Within r2SCAN meta-GGA, Zr3Ir2PdIn2Al (Amm2) is found to have an interband ε2 (0.5 eV) of 33, an interband ε2 (0.75 eV) of 24, an interband ε2 (1 eV) of 20, an interband ε2 (1.25 eV) of 31, an interband ε2 (1.5 eV) of 27 and an interband ε2 (2 eV) of 25.
Within r2SCAN meta-GGA, Au1 N1 Ti1 Zr1 (Cmcm, orthorhombic) is found to have an interband ε2 (0.5 eV) of 59, an interband ε2 (0.75 eV) of 41, an interband ε2 (1 eV) of 31, an interband ε2 (1.25 eV) of 32, an interband ε2 (1.5 eV) of 28 and an interband ε2 (2 eV) of 18.
Within r2SCAN+U+rVV10, Br6 Ni1 Rb2 (Fm-3m, cubic) is found to have an interband ε2 (3 eV) of 2.1 and an interband ε2 (5 eV) of 0.69.
Within r2SCAN+rVV10, BaCaAuTe3 (Cmcm) is found to have an interband ε2 (3 eV) of 3.3 and an interband ε2 (5 eV) of 8.7.